Computed values

Formula & Space group & System & Theory & Remark & Result \\
\hline
CuAlTe$_2$ & I$\bar{4}$2d & $\mathrm{F_{Te}}$ & r2SCAN+rVV10 with HSE06 band edges & - & 300 K emission peak width (FWHM) for capture of a VBM hole by the 0 charge state 0.40 eV \\
Nd$_4$Ni$_3$O$_8$ & I4/mmm & (105) surface, outermost layer O, subsurface NiO and Nd, from the bulk band edges & r2SCAN+U & 4f levels left out & VBM depth below vacuum 4.60 eV \\
GdNiIn2 & Cmcm & (001) surface, ending in In over GdNi & r2SCAN & - & surface relaxation Δz of the outer In atoms (relative to the slab center, outward positive) -0.06 angstrom \\
HfTi$_2$Pd$_4$Sb$_4$ & I$\bar{4}$2m & (001) surface, outermost layer half a layer of Pd, subsurface HfSb$_2$, from the bulk band edges & r2SCAN & - & VBM depth below vacuum 4.61 eV \\